Na₂CaTl (P4mm)
functional: r2SCAN+rVV10
photon-energy span of the hyperbolic band: 0.00 eV
CIELAB chroma: 6
L*: 88
a* (redness/greenness): 1
colour coordinate b*: 5
lowest principal plasma energy: 4.53 eV

ZrMo₃ (Pm3̄n)
functional: r2SCAN+rVV10
photon-energy span of the hyperbolic band: 0.00 eV
CIELAB chroma: 7
L*: 84
a* (redness/greenness): 2
colour coordinate b*: 7
lowest principal plasma energy: 4.12 eV

Li₂Sr₂Hg (I4/mmm)
functional: DFT-r2SCAN
photon-energy span of the hyperbolic band: 0.00 eV
CIELAB chroma: 10
L*: 85
a* (redness/greenness): 2
colour coordinate b*: 9
lowest principal plasma energy: 4.26 eV

K₄Li₅Au (I4/mmm)
functional: DFT-r2SCAN
photon-energy span of the hyperbolic band: 0.00 eV
CIELAB chroma: 3
L*: 90
a* (redness/greenness): 1
colour coordinate b*: 2
lowest principal plasma energy: 3.39 eV

γ-TiAl (P4/mmm)
functional: DFT-r2SCAN
photon-energy span of the hyperbolic band: 0.00 eV
CIELAB chroma: 1
L*: 76
a* (redness/greenness): 1
colour coordinate b*: 0.00
lowest principal plasma energy: 3.67 eV

Zr₃N₂S (P6₃/mmc)
functional: r2SCAN+rVV10
photon-energy span of the hyperbolic band: 0.00 eV
CIELAB chroma: 6
L*: 89
a* (redness/greenness): -3
colour coordinate b*: 6
lowest principal plasma energy: 3.17 eV

Y2MgNi2 (P4/mbm)
functional: DFT-r2SCAN
photon-energy span of the hyperbolic band: 0.00 eV
CIELAB chroma: 3
L*: 81
a* (redness/greenness): 3
colour coordinate b*: 0.00
lowest principal plasma energy: 3.50 eV

Bi₂SnTe₂ (P3̄m1)
functional: r2SCAN+rVV10
photon-energy span of the hyperbolic band: 0.00 eV
CIELAB chroma: 3
L*: 87
a* (redness/greenness): 2
colour coordinate b*: -2
fraction of incident solar radiation absorbed by a flat surface: 32 %

linzhiite (iron disilicide)
functional: DFT-r2SCAN
photon-energy span of the hyperbolic band: 0.00 eV
CIELAB chroma: 2
L*: 73
a* (redness/greenness): 0.00
colour coordinate b*: 2
fraction of incident solar radiation absorbed by a flat surface: 57 %

Mg₂Si (magnesium silicide) (Pnma)
functional: DFT-r2SCAN
photon-energy span of the hyperbolic band: 0.00 eV
CIELAB chroma: 5
L*: 80
a* (redness/greenness): 1
colour coordinate b*: -5
lowest principal plasma energy: 1.89 eV

CaRh₂Ge₂ (I4/mmm)
functional: DFT-r2SCAN
photon-energy span of the hyperbolic band: 0.00 eV
CIELAB chroma: 7
L*: 74
a* (redness/greenness): 3
colour coordinate b*: 6
lowest principal plasma energy: 3.83 eV

YC (C2/m)
functional: r2SCAN+rVV10
photon-energy span of the hyperbolic band: 0.00 eV
CIELAB chroma: 8
L*: 68
a* (redness/greenness): 6
colour coordinate b*: 5
lowest principal plasma energy: 2.55 eV